TaMoS2Se2 [P3m1], neutral Ta-on-Mo antisite, 24-atom cell | PBE+D3(BJ) | DOS within ~0.4 eV of E_F 0.475 states/eV per atom
theta-Al2Cu [No. 140], neutral Al antisite on the Cu site, supercell of 24 atoms | PBE | DOS within ~0.4 eV of E_F 0.309 states/eV per atom